Calculated properties

crystal, system, theory, min. Re-Cl distance (centre to ligand) [Å], longest Re–Cl distance from the central atom to a ligand [Å], θ_min(Cl–Re–Cl) [°], largest Cl–Re–Cl bond angle [°]
gaseous ReCl5, name: rhenium pentachloride, ωB97X-D3(BJ), 2.198, 2.293, 90, 180